{"formula": "transition state of the gas-phase silylation NiCp(NO) + SiH4 → Ni(SiH3)(NO) + CpH", "case": "via the spin-singlet route", "xc": "ωB97X-D3(BJ)", "remark": "spin-contaminated", "Ni-C distance (breaking bond) [Å]": 2.08, "Ni-C Mayer bond order (breaking bond)": 1.54, "H-Si distance (breaking bond) [Å]": 2.73, "H-Si Mayer bond order (breaking bond)": 0.07, "Ni-Si distance (forming bond) [Å]": 2.26, "Ni-Si Mayer bond order (forming bond)": 0.77}